First-principles data

| crystal | symmetry | method | remark | mixing energy relative to SrCuCl4 and SrPdCl4 in the I4/mcm structure [meV/atom] |
|---|---|---|---|---|
| Sr2CuPdCl8 | Fmmm | PBEsol+SOC | not the ground state; doubtful: it includes the strain energy of another functional's geometry | -0.121 |